PBEsol predicts that a free-standing 2D crystal of MoSSe has a CBM depth below vacuum of 4.0 eV.
LDA+U gives Pb2ZrTiO6 [Pmm2] (+1.5% biaxial strain in the (010) plane) an energy difference ΔE with respect to the unstrained lattice of 4.479 meV per atom and an average in-plane normal stress (+ tensile, − compressive) of 3.483 GPa.
PBE predicts that CdBaPF [P4/nmm] (+1.5% biaxial strain in the (001) plane) has an energy difference ΔE with respect to the unstrained lattice of 2.642 meV per atom and an average in-plane normal stress (+ tensile, − compressive) of 1.313 GPa.
PBEsol predicts that 51R-carborundum has a formation energy per atom of -0.3 eV per atom. As measured, SiC (phase not stated) has a formation enthalpy of -65.3 kJ/mol (298 K).
PBE0 gives ordered Sn$_{0.5}$Ge$_{0.5}$O$_2$ [I4$_1$md] (+1.5% biaxial strain in the (001) plane) a theoretical E$_{gap}$ of 3.5 eV.
PBEsol predicts that ordered CdSe$_{0.5}$Te$_{0.5}$ [P3m1] (-3% uniaxial strain along [1-100]) has a lattice parameter along the a axis of 4.352 Å, a lattice constant c of 7.298 Å, a theoretical density of 5.855 g/cm³, an average nearest-neighbour interatomic distance of 2.664 Å, a shortest Te–neighbor distance in the first coordination shell of 2.754 Å and a maximum distance from Te to its first-shell neighbors of 2.800 Å.
PBE predicts that CuAl [R-3m] (-3% biaxial strain in the (0001) plane, other dimensions held) has a theoretical E$_{gap}$ of 0.0 eV. When unstrained CuAl (body-centered orthorhombic) is measured, the band gap is 0 eV (metallic, no gap).
r2SCAN gives GaBNP [Pmn2$_1$] a theoretical E$_{gap}$ of 1.2 eV.